Calculated properties

DFT (LDA) run on Ba3Zr2Nb2O12 (space group R-3m) finished: mh* (harmonic average over directions) = 1.318 m_0